Calculated properties

## 4H-SiC (P6_3mc), Sc incorporated on the Si sublattice paired with vanadium incorporated on the Si sublattice, 4H polytype, charge -1, spin 1/2, on the quasi-cubic site of Si and the quasi-cubic site of Si, about C1 symmetry, nucleus: Si with 4 C at 1.83 to 1.90 Å, 3.15 Å from the atom with the most spin
HSE06 hybrid DFT results
net spin within the atom's Voronoi cell: 0.006 electrons
PAW-sphere s spin population of the atom: 0.003 electrons
integrated p spin density inside the atomic PAW sphere: 0.003 electrons
d-orbital spin population in the atom's PAW sphere: -0.001 electrons

## polar orthorhombic HfO2 (Pca2_1), Si–vacancy complex (Si_Hf–V_O), charge -3, spin 1/2, on the O site with 3 Hf at a mean 2.10 Å, about C1 symmetry, nucleus: O with 3 Hf at 2.06 to 2.11 Å, 2.93 Å from the atom with the most spin
r2SCAN on HSE06 geometries results
remark: the electron may be partly the host's own
net spin within the atom's Voronoi cell: 0.022 electrons

## ZrHfO4 (Pc), Al–W complex (Al_Hf–W_Hf), polar orthorhombic phase, Hf and Zr in alternate (001) planes, charge -2, spin 3/2, about C1 symmetry, nucleus: W with 6 O at 2.07 to 2.17 Å, part of the defect and with the most spin
r2SCAN on HSE06 geometries results
net spin within the atom's Voronoi cell: 2.145 electrons

## cubic Y2O3, Fe incorporated on the Y sublattice, charge +2, spin 3/2, on the Y site with 6 O at a mean 2.28 Å, about S6 symmetry, nucleus: Fe with 6 O at 1.94 Å, part of the defect and with the most spin
HSE06 hybrid DFT results
net spin within the atom's Voronoi cell: 3.297 electrons
PAW-sphere s spin population of the atom: 0.023 electrons
integrated p spin density inside the atomic PAW sphere: 0.037 electrons
d-orbital spin population in the atom's PAW sphere: 3.216 electrons

## diamond cubic Si, Al–Se complex (Al_Si–Se_Si), charge 0, spin 1/2, about C3v symmetry, nucleus: Se with 3 Si at 2.50 to 2.51 Å and 1 Al at 2.55 Å, part of the defect, 2.5 Å from the atom with the most spin
DD-PBE0 on HSE06 geometries results
remark: probably depends on the cell's size
net spin within the atom's Voronoi cell: 0.039 electrons

## monoclinic ZrO2, La–Ta complex (La_Zr–Ta_Zr), charge -1, spin 1/2, about C1 symmetry, nucleus: Ta with 7 O at 1.99 to 2.25 Å, part of the defect and with the most spin
HSE06 hybrid DFT results
net spin within the atom's Voronoi cell: 0.644 electrons
PAW-sphere s spin population of the atom: 0.077 electrons
integrated p spin density inside the atomic PAW sphere: 0.001 electrons
d-orbital spin population in the atom's PAW sphere: 0.638 electrons
f-orbital spin population in the atom's PAW sphere: 0.001 electrons

## HfSiO4 (I41/amd), F on O's site next to P on Si's site, charge +1, spin 1/2, about Cs symmetry, nucleus: F with 2 Hf at 2.08 to 2.22 Å and 1 O at 2.38 Å, part of the defect, 2.62 Å from the atom with the most spin
r2SCAN on HSE06 geometries results
remark: this charge is never the stable one
net spin within the atom's Voronoi cell: 0.000 electrons

## zinc-blende GaAs (F-43m), Zr on Ga's site, charge 0, spin 1/2, about D2 symmetry, nucleus: Ga with 4 As at 2.44 to 2.46 Å, 4.05 Å from the atom with the most spin, mean of 4 alike
PBEsol on HSE06 geometries results
net spin within the atom's Voronoi cell: 0.013 electrons